First-principles data

Task: estimate the DFT (r2SCAN) result for the 13 non-hydroxyl O atoms (those within 4 Å of the defect) at interstitial H (charge -1; as a hydroxyl; nearest metals Ga at 2.4 Å, Ga at 2.5 Å, Ga at 2.8 Å, Ga at 3.0 Å and Ga at 3.2 Å) in a-Ga-Zn-O (cation ratio Ga:Zn = 5:1) (remark: not checked against measurements; a learned potential made the glass; metals trap two of the electrons; includes a lasting rearrangement of the glass; without the cell's charged background, about 0.2 eV higher per unit of positive charge).
Answer: average initial-state O 1s core-level binding energy shift relative to the same atoms in the defect-free structure -0.14 eV